crystal  space group  system  functional  volume [Å³ per atom]
CGeSiSn  P3m1, #156  at a pressure of 16 GPa  PBE  16.5
HfTiCu2Ge2  Cmmm  -  PBEsol  14.9
GaInPSb  Pmm2, #25  -  vdW-DF-cx  27.7
InN5Sc4  R-3m, #166  (0001) biaxial strain, ε = -1.5%  PET-MAD-S 1.6 (machine-learned potential)  11.2